| compound | symmetry | functional | spacing between the uppermost valence band and the next one of like spin [eV] |
|---|---|---|---|
| orthorhombic Au1 Co1 Na2 O4 | Amm2, No. 38 | r²SCAN+U | 0.03 |
| orthorhombic Rb1 Se2 V1 | Fddd, No. 70 | r²SCAN+rVV10 | 0.00 |